Calculated properties

Al (space group Fm-3m), freestanding 2.96-nm-thick (110)-oriented thin film, 21 monolayers by r2SCAN -> relaxed interlayer spacing (layers 1 and 2 from the top) 1.310 Å, relaxed interlayer spacing (layers 2 and 3 from the top) 1.458 Å, relaxed interlayer spacing (layers 3 and 4 from the top) 1.381 Å
bare Ru(0001), reaction Ru(dmbd)(CO)3 → Ru(dmbd)(CO)3* (between the inhibitors; Ru(dmbd)(CO)3 = tricarbonyl(2,3-dimethylbutadiene)ruthenium) at a full inhibitor layer of butanal (bound by butanal → C4H7O* + ½ H2; 3.8 per nm²), less one molecule per cell,, 1.57 nm² cell, gas at 10 Pa by transition-state theory on rev-vdW-DF2//r2SCAN+rVV10 (remark: not checked against measurements; from a constrained structure, not a true saddle; the inhibitors move aside, over an unknown barrier; the top may be a constrained point on the way into the layer; with estimated vibrations) -> log10 of the rate constant of the reaction from the adsorbed state in s⁻¹ (250 °C) 0.6
second transition state in the aqueous cleavage of the Ge-O bond of GeH3-OH by HF with H3O⁺, 3 further explicit waters, etchant at 1 mol/L, its parts already together, associative path; at this point: Ge-O breaks by B3LYP-D4/C-PCM -> Ge-O distance (bond to the leaving group) 3.377 Å, magnitude of the imaginary frequency 44 cm-1
one added water molecule (whole or as two hydroxyls) in amorphous Ga-Zn oxide (Ga:Zn = 1:1), at a site beside a void where it rests at charge 0 as two hydroxyls, with O bonded to Ga at 2.01 Å, Zn at 2.10 Å, Ga at 2.14 Å, and O bonded to Ga at 2.01 Å, Zn at 2.04 Å, Fermi level at the conduction band minimum, against water vapour by HSE06 (remark: a learned potential made the glass; not checked against measurements, and a related check on crystals missed; without dispersion; one site in one model) -> formation energy (charge 0) -0.25 eV
sinoite (Si<sub>2</sub>N<sub>2</sub>O), C substituting for N adjacent to C substituting for N (C<sub>N</sub>–C<sub>N</sub>), charge +1, spin 1/2, about C1 symmetry, nucleus: Si with 1 O at 1.61 Å, 2 N at 1.72 Å and 1 C at 1.87 Å, 1.87 Å from the atom with the most spin by r2SCAN on HSE06 geometries (remark: this charge is never the stable one; the isotropic part lacks core polarization) -> isotropic ²⁹Si hyperfine coupling a 28.2 MHz, axial ²⁹Si hyperfine coupling b (A∥ = a + 2b) 1.44 MHz
W(C<sub>2</sub>H<sub>5</sub>)F<sub>2</sub>* on W(110) by r2SCAN+rVV10//rev-vdW-DF2 (remark: the same calculation in rev-vdW-DF2 missed its lab check) -> formation energy (against W(s), CH4(g), HF(g) and H2(g)) -1.43 eV
adsorbed Al(C<sub>2</sub>H<sub>5</sub>)(acac) on the mixed Al/Co-terminated CoAl(110) surface, acac: acetylacetonate by RPBE//rev-vdW-DF2 (remark: the same calculation in rev-vdW-DF2 missed its lab check; the program warned about an electronic state) -> formation energy (against Al(s), CH4(g), H2O(g) and H2(g)) 6.00 eV
pristine TiN(100), reaction [C5H7O2]* + RuCp2 → C5H5* + [C5H7O2]Ru(C5H5)* (RuCp2 = bis(cyclopentadienyl)ruthenium) at a full inhibitor layer of acetylacetone (enol) (bound by Hacac → C5H7O2* + ½ H2; 3.4 per nm²), 1.78 nm² supercell by optB88-vdW//r2SCAN+rVV10 (remark: not checked against measurements; from a constrained structure, not a true saddle) -> transition-state energy (relative to the separated reactants) 5.42 eV, activation barrier (from the adsorbed state) 6.14 eV